{"formula": "RbAu2AsS4", "sg": "I222", "xc": "HSE06 hybrid DFT", "conduction-band effective mass [m_e]": 0.57}
{"formula": "Na2MgZrSe4", "sg": "P2/m", "xc": "TM", "conduction-band effective mass [m_e]": 0.46}
{"formula": "BiSbSeTe2", "sg": "Cm", "case": "sheet, 1 layer", "xc": "HISS", "conduction-band effective mass [m_e]": 0.11}
{"formula": "Ag6NbSbSe6Te2", "sg": "R3m", "xc": "r2SCAN meta-GGA", "conduction-band effective mass [m_e]": 0.74}
{"formula": "AuAlGeSe4", "sg": "C2", "xc": "DFT (PBEsol)", "conduction-band effective mass [m_e]": 0.11}
{"formula": "MgZn3C4N8", "sg": "R-3m", "xc": "mBJ", "conduction-band effective mass [m_e]": 0.72}
{"formula": "LiBaBi", "sg": "P63/mmc", "xc": "DFT (PBEsol)", "conduction-band effective mass [m_e]": 0.31}
{"formula": "Sc2CrF8", "sg": "C2/m", "xc": "DFT (PBEsol)", "remark": "doubtful", "conduction-band effective mass [m_e]": 2.24}
{"formula": "BeCdSe2", "sg": "Pna21", "xc": "DFT (PBEsol)", "conduction-band effective mass [m_e]": 0.16}
{"formula": "In4TeSe2S", "sg": "Pm", "xc": "r²SCAN+D3(BJ)", "conduction-band effective mass [m_e]": 0.14}
{"formula": "Ba2Sn3O8", "sg": "C2/m", "xc": "r2SCAN meta-GGA", "conduction-band effective mass [m_e]": 0.38}
{"formula": "ThZrTiO6", "sg": "Cm", "xc": "r2SCAN meta-GGA", "remark": "doubtful", "conduction-band effective mass [m_e]": 3.82}
{"formula": "In2AlAs2Sb", "sg": "Cm", "xc": "HSE06 hybrid DFT", "conduction-band effective mass [m_e]": 0.06}
{"formula": "In3GaTeSe3", "sg": "Pm", "xc": "r²SCAN+D3(BJ)", "conduction-band effective mass [m_e]": 0.12}
{"formula": "SnSi2GeSe8", "sg": "C2", "xc": "DFT (PBEsol)", "remark": "doubtful", "conduction-band effective mass [m_e]": 0.60}
{"formula": "Al2Se2S", "sg": "P1", "xc": "r2SCAN meta-GGA", "conduction-band effective mass [m_e]": 0.39}
{"formula": "CsIBr2", "sg": "R-3m", "xc": "DFT (PBEsol)", "conduction-band effective mass [m_e]": 0.71}
{"formula": "ordered Sc0.5In0.5N", "sg": "Pmma", "xc": "DFT (PBEsol)", "conduction-band effective mass [m_e]": 0.34}
{"formula": "Hf2Pt3S7Se3", "sg": "Cm", "case": "2D form, 2 layers", "xc": "r²SCAN+D3(BJ)", "conduction-band effective mass [m_e]": 0.48}
{"formula": "Cs2YbBr4", "sg": "I4/mmm", "xc": "r2SCAN meta-GGA", "conduction-band effective mass [m_e]": 0.37}
{"formula": "BaCaZnP2", "sg": "Cmc21", "xc": "optPBE-vdW", "conduction-band effective mass [m_e]": 0.34}
{"formula": "Bi3GaS3Te2Se", "sg": "Pm", "xc": "rev-vdW-DF2", "conduction-band effective mass [m_e]": 0.39}
{"formula": "BaPb3Mg2F12", "sg": "Amm2", "xc": "DFT (PBEsol)", "remark": "doubtful", "conduction-band effective mass [m_e]": 1.03}
{"formula": "Tl2ZrBr6", "sg": "C2/m", "xc": "r2SCAN meta-GGA", "conduction-band effective mass [m_e]": 1.59}